Simulation summary

At the r2SCAN level, the (110) surface of Zr2TiN3 (I4/mmm) (4.5 Å film) (remark: doubtful: it includes the strain energy of another functional's geometry) shows a surface formation energy of 1.54 J/m^2.
At the PET-MAD-S 1.6 (machine-learned potential) level, the (11-20) surface plane of Al1 Au1 Ga1 (R-3m) (6.4 Å film) shows a surface formation energy of 1.08 J/m^2.